| Compound | Space group | Functional | Remark | Excess enthalpy over a mechanical mixture of I-42m BeZn3Te4 and I-42m BeZn3S4 [meV/atom] |
|---|---|---|---|---|
| BeZn3Te3S | Cm | PBEsol+D3 | doubtful: it includes the strain energy of another functional's geometry | 32.20 |